Within PBE, CaZn2AsBi (space group P3m1) is found to have a N(E) within ~0.4 eV of EF of 0.098 states/eV per atom. A sulfur substitutional on nitrogen (4-fold site) in AlB2N3 (space group Imm2) (substituted fraction x = 1/15) was studied in PBE+D2 (remark: doubtful: it includes the strain energy of another functional's geometry), where its substitution energy E_sub equals 5.88 eV. Within PBEsol, CuNiSb2(10-10) surface (space group P-3m1) (14.0 Å thick) is found to have a N(E) within ~0.2 eV of EF of 0.432 states/eV per atom. An indium substitutional on titanium in TiHfSr2O6 (space group I4/m) (substituted fraction x = 1/4) was studied in PBEsol (remark: doubtful), where its total spin moment ms of the cell equals 0.948 μB. Within PBE, Ta3Hf2C5(110) surface (space group I4/mmm) (6.8 Å thick) is found to have a N(E) within ~0.2 eV of EF of 0.238 states/eV per atom. A neutral tantalum monovacancy in NbTaC2 (space group P4/mmm) (32-atom simulation cell, with respect to the elemental phases) was studied in PET-OMAD-S (machine-learned potential), where its defect formation energy equals 4.53 eV. Within PBEsol, C49-titanium disilicide(001) surface (10.7 Å thick) is found to have a calculated band gap Eg of 0.00 eV. Experimentally, bulk TiSi2 (C49, Cmcm) has a band gap of 0 eV (metallic, no gap). Within WC, TiZrNb2O8 (space group I4/mmm) (remark: doubtful) is found to have a N(E) within ~0.4 eV of EF of 0.602 states/eV per atom and a spin polarization around the Fermi energy of 20.55 %. Within PBEsol, a lanthanum substitutional on cerium in ceria (cerium(IV) oxide) (x_La = 25%) (remark: doubtful) is found to have a total spin moment ms of the cell of 0.100 μB and a largest atomic spin magnetic moment of 0.012 μB. A two-dimensional (2D) nanosheet of Fe4SeS3 was studied in LDA (remark: doubtful), where its work function φ equals 4.53 eV. Within LDA, rock-salt lithium hydride(110) surface (8.5 Å thick) is found to have a conduction band minimum below the vacuum level of 1.64 eV. Within PBEsol, MnCdS2(11-20) surface (space group R3m) (4.1 Å thick) (remark: not the ground state) is found to have an IP of 4.84 eV. Within r²SCAN+D3(BJ), beta-bismuth(I) iodide is found to have an average distance d_avg from I to the 2 nearest atoms of 3.117 Å. AlGa2As2Sb(100) surface (space group Pmn2_1) (6.2 Å thick) was studied in HSE06@PBE, where its IP equals 5.28 eV. Within HSE06+D4, a neutral chlorine monovacancy in a sheet of InLuAsCl (36-site supercell) (remark: doubtful) is found to have an IP of 3.84 eV. Within PBEsol, a neutral arsenic monovacancy (next to 3 Al and 1 In) in AlGaInAs3 (space group P3m1) (24-site supercell) is found to have a mean radial shift ⟨Δr⟩ of the defect's first neighbours (negative if inward) of -0.207 Å and a largest displacement of a host atom of 0.954 Å.